First-principles data

- cubic C₃NTi₃V (I4₁32): r²SCAN ΔEf -1.14 eV atom⁻¹
- TiPt5Si (P4/mmm): r²SCAN ΔEf -0.90 eV atom⁻¹
- orthorhombic Co₃La₄Si₃ (Amm2): r²SCAN ΔEf -0.53 eV atom⁻¹
- monoclinic HoP₅ (P2₁/m): r²SCAN ΔEf -0.65 eV atom⁻¹